At the PBE+D3(BJ) level, Sn₂SSe₂Te (space group P3m1) shows a density of 5.951 g/cm³, a mean distance to the nearest neighbour of 2.774 Å, a lattice constant a of 3.826 Å, a lattice constant c of 12.21 Å and a mean distance from the Sn site to its 6 nearest neighbours of 2.913 Å.
According to WC, Ti₃Zn (space group Pm-3m) has a density of states at the Fermi level of 0.954 states/eV per atom and a mean Fermi velocity of 2.000 10⁵ m/s.